{"compound": "dried amorphous SiO2, with strained, exposed Si and 1.4 free OH per nm²", "system": "Si2H6 adsorbed, 1.45 nm² cell", "method": "transition-state theory on HSE06-D3(BJ)//r2SCAN+rVV10", "remark": "not checked against measurements; a lower, reacted state exists; one patch of a glass that a learned potential made; the slab has a lower form", "Arrhenius activation energy of molecular desorption (250 °C) [eV]": 0.54, "log10 of the rate constant of molecular desorption in s⁻¹ (150 °C)": 9.1, "log10 of the rate constant of molecular desorption in s⁻¹ (250 °C)": 10.4, "log10 of the rate constant of molecular desorption in s⁻¹ (350 °C)": 11.2, "log10 of the rate constant of molecular desorption in s⁻¹ (450 °C)": 11.8}